Simulation summary

With DFT (r2SCAN), we obtain for NiPt5 (P-62m) a mean Bader basin volume (Ni) of 10.2 Å³ and a mean Bader basin volume (Pt) of 15.7 Å³.
Calculations on Pb3Nb4O13 (R3m) with DFT (r2SCAN) yield a mean Bader basin volume (Pb) of 23.5 Å³, a mean Bader basin volume (Nb) of 9.1 Å³ and a mean Bader basin volume (O) of 14.4 Å³.
With DFT (r2SCAN), we obtain for Mg5RhPt4 (P4/mmm) a mean Bader basin volume (Mg) of 5.0 Å³, a mean Bader basin volume (Rh) of 24.2 Å³ and a mean Bader basin volume (Pt) of 25.8 Å³.
With r2SCAN+rVV10, we obtain for Cs2AlBS4 (Fddd) a mean Bader basin volume (Cs) of 38.4 Å³, a mean Bader basin volume (Al) of 5.0 Å³, a mean Bader basin volume (B) of 4.2 Å³ and a mean Bader basin volume (S) of 34.3 Å³.